First-principles data

Task: estimate the r²SCAN result for Ni4AuIn (C2/m, No. 12) (at 2.5 GPa).
Answer: lattice parameter a 8.554 Å, lattice parameter b 3.498 Å, c 5.461 Å, density 11.71 g cm⁻³, average nearest-neighbour interatomic distance 2.543 Å and shortest Au–neighbor distance in the first coordination shell 2.616 Å